At the r2SCAN+rVV10 level, Li2ThBr6 in P-31m shows a ρ_calc of 4.71 g/cm^3, a formation energy ΔEcp relative to the most competing phases of 36 meV atom⁻¹ and an E_coh of 3.89 eV/atom.
At the r2SCAN+rVV10 level, AgNO₃ in R3m shows a ρ_calc of 4.79 g/cm^3, a formation energy ΔEcp relative to the most competing phases of 19 meV atom⁻¹ and an E_coh of 3.62 eV/atom. As measured, AgNO3 (Pbca) has a density of 4.35 g/cm³ (298 K).
At the r2SCAN+rVV10 level, K3Rh(OH)6 in R-3c shows a ρ_calc of 3.04 g/cm^3, a formation energy ΔEcp relative to the most competing phases of 6 meV atom⁻¹ and an E_coh of 3.81 eV/atom.
At the r2SCAN+rVV10 level, La₆InGa in Pm shows a ρ_calc of 6.57 g/cm^3, a formation energy ΔEcp relative to the most competing phases of 51 meV atom⁻¹, an E_coh of 4.22 eV/atom and a DOS at the Fermi level of 1.04 per eV per atom.